DFT results

- NbTa2Ge2Si4 (Fmm2): r2SCAN compression modulus 176 GPa
- sodium fluorotitanate (P-31m): rMS-RPBEl calculated smallest valence-to-conduction band gap at the same k-point 5.184 eV
- La-Au compound LaAu5 (F-43m): SevenNet-0 (machine-learned potential) formation enthalpy -0.5 eV atom⁻¹
- MgPbP2 (I-42d), +2.4% uniaxial strain along [001], other dimensions held: PBEsol hole effective mass (harmonic mean over directions) 0.125 m_0, median energy of optical transitions 2.365 eV, strain energy per atom 3.333 meV atom⁻¹, uniaxial normal stress (compression negative) 1.715 GPa
- N-Nb2O5 (C2/m), +3% biaxial strain in the (100) plane, other dimensions held: PBEsol strain energy per atom 28.09 meV atom⁻¹, mean in-plane normal stress in the tension-positive convention 9.917 GPa
- filled beta-cristobalite-type CsTaN2: LDA lowest zone-center optical phonon frequency (negative if imaginary) -132.4 cm⁻¹, strong optical absorption onset E_onset at 10 μm⁻¹ 2.355 eV, reflectance at 589 nm 28.32 %, index of refraction at 589 nm 3.274, extinction coefficient k at 589 nm 0.049, index of refraction at 193 nm 2.365
- Fe-Co-Pt-Zn compound FeCo4Pt6Zn (Pmm2): r2SCAN net magnetic moment μ 1.1 μ_B/atom
- LaYScAlO6 (R3), uniaxially strained by -1% along [11-20]: PET-MAD-S 1.6+D3(BJ) (machine-learned potential) strain energy per atom 0.910 meV atom⁻¹, uniaxial normal stress (compression negative) -2.320 GPa
- titanium niobium sulfide (TiNb3S8) (P-3m1): r2SCAN+D3(BJ) unit cell dimension a 6.745 angstrom, unit cell dimension c 5.856 angstrom, density 4.196 g/cc, mean distance to the closest neighbouring atom 2.446 angstrom
- Ti-Co compound TiCo5 (F-43m): PBEsol D(E) averaged from about 0.2 eV below to about 0.2 eV above EF 1.260 states/eV per atom, spin polarization near EF -66.27 %, largest local spin magnetic moment μ_spin 1.657 μ_B, magnetocrystalline anisotropy per atom (positive favours an easy axis over an easy plane) 0.000 meV atom⁻¹, MCA energy density (+ easy axis, − easy plane) 0.000 MJ/m³, local orbital moment on the most magnetic species 0.064 μ_B
- platinum cobalt nickel silicide (PtCoNiSi6) (Imm2): r2SCAN calculated band-gap energy 0.0 eV
- tantalum selenide (Ta2Se3) (P21/m), (001) biaxial strain, ε = -1.5%: HSE06 atomic volume 20 Å³/atom